{"compound": "atomic I adsorbed on W(110)", "method": "rev-vdW-DF2", "closest I(ads)–W(surf) contact [Å]": 2.83}
{"compound": "EtI adsorbed on bare monoclinic WO3(001)", "system": "molecular adsorption, coverage 0.92 nm⁻²", "method": "r2SCAN+rVV10", "shortest bond length between an I atom of the adsorbate and an W atom of the surface [Å]": 3.23, "largest I-C bond length change upon adsorption [Å]": 0.009, "largest C-H bond length change upon adsorption [Å]": -0.006, "largest C-C bond length change, adsorbed minus free molecule [Å]": -0.002}